First-principles data

formula; case; functional; remark; stable charge state across the 4H-SiC band gap [e]
C on Si's site near the interface of SiO2 on the polar faces of 4H-SiC; 6.4 Å into the 4H-SiC from interface 2, the C face, (000-1), of 4H-SiC against SiO2, at a site bonded to 4 C; HISS; "one site in one model; shallow levels aren't counted"; 0.00